Calculated properties

DFT (PBE) gives CF₂Sc₂ MXene a magnetic moment of 0.00 μB per atom.

r²SCAN+D3 gives HgS₂Ta [R-3m] a magnetic moment of 0.00 μB per atom.

r2SCAN meta-GGA predicts that ThNiAl [P-62m] has a formation energy of -0.60 eV per atom.

r²SCANh predicts that Sr2YTaO6 [R-3] has a formation energy of -3.47 eV per atom.

HSEsol gives AgKS [P6₃/mmc] a magnetic moment of 0.00 μB per atom.

r2SCAN meta-GGA predicts that Cs₄CuO₄ [P-42₁c] (remark: the magnetic order is undecided) has a magnetic moment of 0.33 μB per atom.

r2SCAN meta-GGA gives AsNiU [P6₃/mmc] a volume of 18.6 Å³ per atom.

r²SCAN+rVV10 gives GePN3 [P21] a volume of 11.8 Å³ per atom.

r²SCAN+rVV10 gives O₃₀Pb₈Rb₂₃Sc₁₅ [P-1] a magnetic moment of 0.00 μB per atom.

HSE06 hybrid DFT predicts that GeHfTe [P4/nmm] has a calculated band gap of 0.00 eV.

In experiments on Ag2Se (P212121), the formation enthalpy is -9 kcal/mol (298 K). r2SCAN meta-GGA predicts that Ag₂Se [R-3] has a formation energy of -0.05 eV per atom.

r2SCAN meta-GGA gives AsIr₂PS₂ [P2₁] a density of 9.73 g/cm³, an energy above competing phases of 8 meV/atom and a cohesive energy of 5.19 eV/atom.